Calculated properties

| Compound | System | Functional | Remark | Result |
|---|---|---|---|---|
| an O vacancy near the interface of SiO2 on GaN(1-100) | 2.3 Å into the amorphous SiO2 from interface 1, at a site bonded to 2 Si | HSE06 hybrid DFT | one site in one model; this method missed its lab check | isotropic 29Si hyperfine parameter at the most spin-polarized atom in charge state +1 -1036.2 MHz |
| B interstitial near the SiO2/Si(001) interface (model 2) | 0.6 Å into the Si from interface 1, bonded to 2 O + 1 Si at charge +1, bonded to 2 O + 1 Si at charge -1 | HSE06 hybrid DFT | one site in one model; this method missed its lab check | isotropic 29Si hyperfine parameter at the most spin-polarized atom in charge state 0 -306.3 MHz |
| interstitial H near the interface between nitrided SiO2 and the (11-20) face of 4H-SiC | 3.7 Å into 4H-SiC from interface 1, bonded to 1 C + 1 Si at charge +1 and to 3 Si at charge -1 | HSE06 hybrid DFT | one site in one model; this method missed its lab check | isotropic 29Si hyperfine parameter at the most spin-polarized atom in charge state 0 -162.0 MHz |
| O vacancy with added NH near the interface of HfO2/SiO2 on Si(001) (model 2) | at a depth of 0.0 Å in Si, measured from interface 1 between its upper (001) face and SiO2 | HSE06 hybrid DFT | one site in one model; the passivant doesn't stay bonded at the defect; this method missed its lab check | isotropic 29Si hyperfine parameter at the most spin-polarized atom in charge state -1 -169.1 MHz |
| Si vacancy with added H near the interface of SiO2 on Si0.75Ge0.25(001) strained to Si | z = 3.5 Å into Si0.75Ge0.25, with z = 0 at interface 1 | HSE06 hybrid DFT | one site in one model; the defect moves or rebonds away from this site; this method missed its lab check | isotropic 29Si hyperfine parameter at the most spin-polarized atom in charge state 0 -223.5 MHz |